DFT results

We ran r2SCAN+rVV10 on the reaction Sr-O + HF → Sr-F + H-O of one molecule with one Sr-O bond in SrTiO₃ (amorphous) (at one 2.66 Å bond picked for a low transition state, with the attacked Sr bonded to 7 O, and the leaving O to 1 Ti and 3 Sr at angles of 81°, 107° and 136° to the bond, in the product) (remark: a learned potential made the glass; other bonds change too; the molecule falls apart with no barrier; the attacked bond doesn't fully break) and found that its distance from the attacked Sr to the leaving O is 2.82 Å, its distance from the attacked Sr to the molecule's F is 2.60 Å, its distance from the molecule's F to the transferred H is 1.52 Å and its distance from the leaving O to the transferred H is 1.02 Å.